DFT results

## cyclo[CH(SiCl)CHCHCHCH] adsorbed on Sc/Si-terminated ScSi(010) (axes c < a < b)
rev-vdW-DF2 results
remark: some starts fell apart, so it may be short-lived
intramolecular Si–C bond length of the adsorbed species: 2.15 angstrom